Calculated properties

According to PET-OMAD-S (machine-learned potential), Cd₇S₆Se [R3m, no. 160] has a bulk modulus of 59 GPa.
According to SevenNet-l3i5 (machine-learned potential), ordered Sn₀.₅Si₂Ge₁.₅C [Cm, no. 8] has a bulk modulus of 97 GPa.
At the DFT (PBEsol) level, InAl₂Sb₂As [P3m1, no. 156] shows a bulk modulus of 54 GPa.
At the PET-OMAD-S (machine-learned potential) level, Mg₂CdAsCl₃ [P4/mmm, no. 123] shows a bulk modulus of 54 GPa.